Calculated properties

| compound | symmetry | case | method | remark | result |
|---|---|---|---|---|---|
| gaseous InMe2(NMe3) | - | name: dimethyl(trimethylamine)indium | G0W0@ωB97X-D3(BJ)//ωB97X-D3(BJ) | not checked against measurements | binding energy of occupied level 13 (counted from the highest, with levels of like energy grouped) 16.7 eV; binding energy of occupied level 14 (counted from the highest, with levels of like energy grouped) 17.0 eV; binding energy of occupied level 15 (counted from the highest, with levels of like energy grouped) 20.5 eV; binding energy of occupied level 16 (counted from the highest, with levels of like energy grouped) 20.8 eV; binding energy of occupied level 17 (counted from the highest, with levels of like energy grouped) 22.7 eV; binding energy of occupied level 18 (counted from the highest, with levels of like energy grouped) 22.9 eV |
| TiO2(101) (anatase), bare | - | reaction ZrCl4 → ZrCl3* + Cl* (dissociative adsorption), periodic cell with a 1.16 nm² cross section | transition-state theory on HSE06-D3(BJ)//r²SCAN+rVV10 | r2SCAN+rVV10 missed its lab check on barriers; a higher saddle may lie on the way | log10 of the rate constant of crossing the barrier in s⁻¹ (from the adsorbed state, 100 °C) 0.4; log10 of the rate constant of crossing the barrier in s⁻¹ (from the adsorbed state, 200 °C) 3.2; log10 of the rate constant of crossing the barrier in s⁻¹ (from the adsorbed state, 300 °C) 5.1; log10 of the rate constant of crossing the barrier in s⁻¹ (from the adsorbed state, 400 °C) 6.4 |
| magnesium oxide | Fm-3m | Sc_Mg–Ti_Mg, charge +1, spin 1, about C2v symmetry, nucleus: O with 5 Mg at 2.08 to 2.12 Å and 1 Ti at 2.16 Å, 2.16 Å from the atom with the most spin, mean of 2 alike | PBEsol on HSE06 geometries | - | isotropic ¹⁷O hyperfine coupling a 1.42 MHz; axial ¹⁷O hyperfine coupling b (A∥ = a + 2b) -1.23 MHz; net spin on the atom (in its Voronoi cell) 0.038 electrons |
| gas-phase proton-transfer reaction WOCl4 + PH3 → WO(PH2)Cl3 + HCl | - | - | ωB97X-D3(BJ) | - | reaction entropy at 298 K and 1 bar 1.4 J/(mol K); zero-point contribution to the reaction enthalpy -0.3 kJ/mol |